GaAlP2 (P-4m2), (100) surface, 17.3 Å film; PET-OMat-S+D3(BJ) (machine-learned potential); specific surface energy 1.1 J m-2
InAlP₂ (Pmc2₁, orthorhombic), (010) surface plane, t_film = 20.8 Å; DFT (PBEsol); specific surface energy 0.7 J m-2
AgInSe₂ (P4/nmm, tetragonal), (100) surface plane, t_film = 3.9 Å; WC (remark: doubtful: it includes the strain energy of another functional's geometry); specific surface energy 0.2 J m-2
Fe₃Ni₂ (R-3m, rhombohedral), (0001) surface plane, t_film = 8.1 Å; r2SCAN meta-GGA (remark: doubtful: it includes the strain energy of another functional's geometry); specific surface energy 2.3 J m-2